{"compound": "MgS", "space_group": "P63mc, no. 186", "system": "mobile holes (h⁺)", "method": "HSE06+SOC", "(PF/τ)_max (300 K) [×10¹⁰ W/(m K² s)]": 11, "(PF/τ)_max (600 K) [×10¹⁰ W/(m K² s)]": 33}
{"compound": "Sn2InBi3Se8", "space_group": "C2/m, no. 12", "system": "mobile holes (h⁺)", "method": "HSE06+SOC", "(PF/τ)_max (300 K) [×10¹⁰ W/(m K² s)]": 9.1, "(PF/τ)_max (600 K) [×10¹⁰ W/(m K² s)]": 16}
{"compound": "Ta4Ca5O15", "space_group": "P-3c1, no. 165", "system": "n-type carriers", "method": "r2SCAN+SOC", "(PF/τ)_max (300 K) [×10¹⁰ W/(m K² s)]": 10, "(PF/τ)_max (600 K) [×10¹⁰ W/(m K² s)]": 22, "(PF/τ)_max (900 K) [×10¹⁰ W/(m K² s)]": 30}
{"compound": "AuCdRbS2", "space_group": "Pcca, no. 54", "system": "mobile holes (h⁺)", "method": "r2SCAN+SOC", "(PF/τ)_max (600 K) [×10¹⁰ W/(m K² s)]": 13}
{"compound": "Li3CuO3", "space_group": "P42/mnm", "system": "holes", "method": "r2SCAN+SOC", "remark": "The undoped crystal's own electrons and holes change the coefficient by 10 μV/K or more up to 10¹⁸ per cm³ at 900 K, and the second set's often at heavier doping and lower temperature too. Those values hang on the gap, and on giving electrons and holes the same relaxation time. r2SCAN usually makes a gap too narrow. HSE06 gives these bands a gap of 2.93 eV; The holes are so heavy that they may hop rather than move in bands, which the calculation assumes", "(PF/τ)_max (300 K) [×10¹⁰ W/(m K² s)]": 9.5, "(PF/τ)_max (600 K) [×10¹⁰ W/(m K² s)]": 14, "(PF/τ)_max (900 K) [×10¹⁰ W/(m K² s)]": 16}
{"compound": "ScCuSrS3", "space_group": "Cmcm, no. 63", "system": "mobile holes (h⁺)", "method": "HSE06+SOC", "(PF/τ)_max (300 K) [×10¹⁰ W/(m K² s)]": 7.6, "(PF/τ)_max (600 K) [×10¹⁰ W/(m K² s)]": 24, "(PF/τ)_max (900 K) [×10¹⁰ W/(m K² s)]": 41}
{"compound": "LaNb3O9", "space_group": "P21/m", "system": "holes", "method": "r2SCAN+SOC", "remark": "The holes are so heavy that they may hop rather than move in bands, which the calculation assumes", "(PF/τ)_max (300 K) [×10¹⁰ W/(m K² s)]": 17, "(PF/τ)_max (600 K) [×10¹⁰ W/(m K² s)]": 23, "(PF/τ)_max (900 K) [×10¹⁰ W/(m K² s)]": 25}
{"compound": "Cr2MoSi6", "space_group": "C222, no. 21", "system": "n-type carriers", "method": "HSE06+SOC", "maximum power factor per unit relaxation time (PF/τ) for Seebeck magnitudes ≥ 100 μV/K at 300 K [×10¹⁰ W/(m K² s)]": 9.5}
{"compound": "Al3YC3", "space_group": "P63/mmc, no. 194", "system": "mobile holes (h⁺)", "method": "r2SCAN+SOC", "remark": "The undoped crystal's own electrons and holes change the coefficient by 10 μV/K or more up to 10¹⁸ per cm³ at 300 K, up to 10¹⁹ at 600 K and up to 10²⁰ at 900 K, and the second set's often at heavier doping and lower temperature too. Those values, of which some even have their sign reversed, hang on the gap, and on giving electrons and holes the same relaxation time. r2SCAN usually makes a gap too narrow. HSE06 gives these bands a gap of 0.60 eV", "(PF/τ)_max (900 K) [×10¹⁰ W/(m K² s)]": 29}
{"compound": "RbSbS2", "space_group": "P-1, no. 2", "system": "mobile holes (h⁺)", "method": "HSE06+SOC", "(PF/τ)_max (600 K) [×10¹⁰ W/(m K² s)]": 12, "(PF/τ)_max (900 K) [×10¹⁰ W/(m K² s)]": 15}
{"compound": "InAsO3", "space_group": "R3m, no. 160", "system": "mobile holes (h⁺)", "method": "HSE06+SOC", "(PF/τ)_max (300 K) [×10¹⁰ W/(m K² s)]": 30, "(PF/τ)_max (600 K) [×10¹⁰ W/(m K² s)]": 40, "(PF/τ)_max (900 K) [×10¹⁰ W/(m K² s)]": 40}
{"compound": "AuK5P2", "space_group": "P63/mmc, no. 194", "system": "mobile holes (h⁺)", "method": "HSE06+SOC", "(PF/τ)_max (300 K) [×10¹⁰ W/(m K² s)]": 18, "(PF/τ)_max (600 K) [×10¹⁰ W/(m K² s)]": 20, "(PF/τ)_max (900 K) [×10¹⁰ W/(m K² s)]": 19}
{"compound": "Ga6Sr5O14", "space_group": "P21/c, no. 14", "system": "mobile holes (h⁺)", "method": "r2SCAN+SOC", "remark": "The holes are so heavy that they may hop rather than move in bands, which the calculation assumes", "(PF/τ)_max (300 K) [×10¹⁰ W/(m K² s)]": 3.9, "(PF/τ)_max (600 K) [×10¹⁰ W/(m K² s)]": 3.6, "(PF/τ)_max (900 K) [×10¹⁰ W/(m K² s)]": 3.8}
{"compound": "Ba8Bi4OF2", "space_group": "I4/mmm", "system": "holes", "method": "r2SCAN+SOC", "remark": "The undoped crystal's own electrons and holes change the coefficient by 10 μV/K or more up to 10¹⁹ per cm³ at 300 K, up to 10¹⁹ at 600 K and up to 10²⁰ at 900 K, and the second set's often at heavier doping and lower temperature too. Those values hang on the gap, and on giving electrons and holes the same relaxation time. r2SCAN usually makes a gap too narrow. HSE06 gives these bands a gap of 0.38 eV", "(PF/τ)_max (300 K) [×10¹⁰ W/(m K² s)]": 3.0, "(PF/τ)_max (600 K) [×10¹⁰ W/(m K² s)]": 6.0, "(PF/τ)_max (900 K) [×10¹⁰ W/(m K² s)]": 7.8}
{"compound": "BaGa2Se4", "space_group": "Cccm", "system": "electrons", "method": "r2SCAN+SOC", "maximum power factor per unit relaxation time (PF/τ) for Seebeck magnitudes ≥ 100 μV/K at 900 K [×10¹⁰ W/(m K² s)]": 17}
{"compound": "Cd4SiS6", "space_group": "Cc", "system": "holes", "method": "r2SCAN+SOC", "maximum power factor per unit relaxation time (PF/τ) for Seebeck magnitudes ≥ 100 μV/K at 300 K [×10¹⁰ W/(m K² s)]": 11}
{"compound": "CdIn4Sb4Se", "space_group": "R3m", "system": "holes", "method": "r2SCAN+SOC", "remark": "The undoped crystal's own electrons and holes change the coefficient by 10 μV/K or more up to 10¹⁸ per cm³ at 300 K, up to 10¹⁹ at 600 K and up to 10²⁰ at 900 K, and the second set's often at heavier doping and lower temperature too. Those values, of which some even have their sign reversed, hang on the gap, and on giving electrons and holes the same relaxation time. r2SCAN can close a real gap. HSE06 gives these bands a gap of 0.09 eV", "maximum power factor per unit relaxation time (PF/τ) for Seebeck magnitudes ≥ 100 μV/K at 300 K [×10¹⁰ W/(m K² s)]": 1.4, "maximum power factor per unit relaxation time (PF/τ) for Seebeck magnitudes ≥ 100 μV/K at 600 K [×10¹⁰ W/(m K² s)]": 3.1, "maximum power factor per unit relaxation time (PF/τ) for Seebeck magnitudes ≥ 100 μV/K at 900 K [×10¹⁰ W/(m K² s)]": 14}
{"compound": "Ga2Ba3N4", "space_group": "Pnna, no. 52", "system": "mobile holes (h⁺)", "method": "HSE06+SOC", "(PF/τ)_max (300 K) [×10¹⁰ W/(m K² s)]": 10, "(PF/τ)_max (600 K) [×10¹⁰ W/(m K² s)]": 16, "(PF/τ)_max (900 K) [×10¹⁰ W/(m K² s)]": 18}
{"compound": "Bi3O2Se3", "space_group": "I4/mmm, no. 139", "system": "n-type carriers", "method": "r2SCAN+SOC", "remark": "The undoped crystal's own electrons and holes change the coefficient by 10 μV/K or more up to 10¹⁸ per cm³ at 300 K, up to 10¹⁹ at 600 K and up to 10²⁰ at 900 K, and the second set's often at heavier doping and lower temperature too. Those values hang on the gap, and on giving electrons and holes the same relaxation time. r2SCAN usually makes a gap too narrow", "(PF/τ)_max (300 K) [×10¹⁰ W/(m K² s)]": 9.3, "(PF/τ)_max (600 K) [×10¹⁰ W/(m K² s)]": 24, "(PF/τ)_max (900 K) [×10¹⁰ W/(m K² s)]": 44}
{"compound": "C6H6CaCl2N2O", "space_group": "Pc, no. 7", "system": "n-type carriers", "method": "r2SCAN+SOC", "(PF/τ)_max (600 K) [×10¹⁰ W/(m K² s)]": 8.0, "(PF/τ)_max (900 K) [×10¹⁰ W/(m K² s)]": 8.1}
{"compound": "Na2Ti3O7-type Ti3Li2O7", "system": "mobile holes (h⁺)", "method": "r2SCAN+SOC", "remark": "The holes are so heavy that they may hop rather than move in bands, which the calculation assumes", "(PF/τ)_max (900 K) [×10¹⁰ W/(m K² s)]": 14}
{"compound": "AlAgO2", "space_group": "P63/mmc, no. 194", "system": "n-type carriers", "method": "r2SCAN+SOC", "(PF/τ)_max (900 K) [×10¹⁰ W/(m K² s)]": 22}
{"compound": "Al5C3N", "space_group": "P63/mmc", "system": "electrons", "method": "HSE06+SOC", "(PF/τ)_max (300 K) [×10¹⁰ W/(m K² s)]": 8.9, "(PF/τ)_max (600 K) [×10¹⁰ W/(m K² s)]": 26, "(PF/τ)_max (900 K) [×10¹⁰ W/(m K² s)]": 45}
{"compound": "RbPO3", "space_group": "P21/c, no. 14", "system": "mobile holes (h⁺)", "method": "r2SCAN+SOC", "remark": "The holes are so heavy that they may hop rather than move in bands, which the calculation assumes", "(PF/τ)_max (300 K) [×10¹⁰ W/(m K² s)]": 5.6}
{"compound": "Ba5Hf4S13", "space_group": "I4/mmm", "system": "electrons", "method": "r2SCAN+SOC", "remark": "The undoped crystal's own electrons and holes change the coefficient by 10 μV/K or more up to 10¹⁸ per cm³ at 900 K, and the second set's often at heavier doping and lower temperature too. Those values hang on the gap, and on giving electrons and holes the same relaxation time. r2SCAN usually makes a gap too narrow. HSE06 gives these bands a gap of 1.37 eV", "(PF/τ)_max (300 K) [×10¹⁰ W/(m K² s)]": 5.0, "(PF/τ)_max (600 K) [×10¹⁰ W/(m K² s)]": 11, "(PF/τ)_max (900 K) [×10¹⁰ W/(m K² s)]": 20}
{"compound": "In6Se7", "space_group": "P21/m, no. 11", "system": "mobile holes (h⁺)", "method": "r2SCAN+SOC", "remark": "The undoped crystal's own electrons and holes change the coefficient by 10 μV/K or more up to 10¹⁹ per cm³ at 300 K, up to 10¹⁹ at 600 K and up to 10²⁰ at 900 K, and the second set's often at heavier doping and lower temperature too. Those values, of which some even have their sign reversed, hang on the gap, and on giving electrons and holes the same relaxation time. r2SCAN usually makes a gap too narrow. HSE06 gives these bands a gap of 0.30 eV", "(PF/τ)_max (900 K) [×10¹⁰ W/(m K² s)]": 8.5}
{"compound": "CuLaSi", "space_group": "P63/mmc, no. 194", "system": "n-type carriers", "method": "r2SCAN+SOC", "remark": "The undoped crystal's own electrons and holes change the coefficient by 10 μV/K or more up to 10²¹ per cm³ at 300 K, up to 10²¹ at 600 K and up to 10²¹ at 900 K, and the second set's often at heavier doping and lower temperature too. Those values hang on the overlap, and on giving electrons and holes the same relaxation time. r2SCAN can close a real gap. HSE06 gives these bands no gap", "(PF/τ)_max (600 K) [×10¹⁰ W/(m K² s)]": 4.9, "(PF/τ)_max (900 K) [×10¹⁰ W/(m K² s)]": 7.0}
{"compound": "V2Mg3O8", "space_group": "Cmce, no. 64", "system": "n-type carriers", "method": "r2SCAN+SOC", "remark": "The electrons are so heavy that they may hop rather than move in bands, which the calculation assumes", "(PF/τ)_max (300 K) [×10¹⁰ W/(m K² s)]": 11, "(PF/τ)_max (600 K) [×10¹⁰ W/(m K² s)]": 12, "(PF/τ)_max (900 K) [×10¹⁰ W/(m K² s)]": 11}
{"compound": "CdHg4S5", "space_group": "P3m1, no. 156", "system": "n-type carriers", "method": "r2SCAN+SOC", "remark": "The undoped crystal's own electrons and holes change the coefficient by 10 μV/K or more up to 10¹⁸ per cm³ at 600 K and up to 10¹⁹ at 900 K, and the second set's often at heavier doping and lower temperature too. Those values hang on the gap, and on giving electrons and holes the same relaxation time. r2SCAN usually makes a gap too narrow", "maximum power factor per unit relaxation time (PF/τ) for Seebeck magnitudes ≥ 100 μV/K at 300 K [×10¹⁰ W/(m K² s)]": 0.58, "maximum power factor per unit relaxation time (PF/τ) for Seebeck magnitudes ≥ 100 μV/K at 600 K [×10¹⁰ W/(m K² s)]": 1.6}
{"compound": "Sn5TeS4", "space_group": "C2/m, no. 12", "system": "mobile holes (h⁺)", "method": "r2SCAN+SOC", "remark": "The undoped crystal's own electrons and holes change the coefficient by 10 μV/K or more up to 10¹⁹ per cm³ at 300 K, up to 10¹⁹ at 600 K and up to 10²⁰ at 900 K, and the second set's often at heavier doping and lower temperature too. Those values hang on the gap, and on giving electrons and holes the same relaxation time. r2SCAN can close a real gap. HSE06 gives these bands no gap", "(PF/τ)_max (600 K) [×10¹⁰ W/(m K² s)]": 36, "(PF/τ)_max (900 K) [×10¹⁰ W/(m K² s)]": 69}
{"compound": "In2BaSe2S2", "space_group": "Cccm, no. 66", "system": "n-type carriers", "method": "HSE06+SOC", "(PF/τ)_max (900 K) [×10¹⁰ W/(m K² s)]": 37}
{"compound": "ZrSrSi2O7", "space_group": "P21/c, no. 14", "system": "mobile holes (h⁺)", "method": "r2SCAN+SOC", "remark": "The holes are so heavy that they may hop rather than move in bands, which the calculation assumes", "(PF/τ)_max (600 K) [×10¹⁰ W/(m K² s)]": 6.6, "(PF/τ)_max (900 K) [×10¹⁰ W/(m K² s)]": 7.3}